Calculated properties

With r2SCAN+rVV10, we obtain for NH4Al(CO3)(OH)2 (Pnma, orthorhombic) an electron effective mass along the c axis of 0.55 m_e, an electron effective mass me* along the a direction of 0.56 m_e and an effective mass of electrons along the crystallographic b axis of 0.83 m_e.

With r²SCAN, we obtain for YAg (Pm-3m, cubic) a 4d orbital population per Y atom (occupied states) of 2.1, a DOS-weighted average of E − EF over occupied Y 4d states of -1.90 eV, a 4d orbital population per Ag atom (occupied states) of 9.7 and a DOS-weighted average of E − EF over occupied Ag 4d states of -5.22 eV.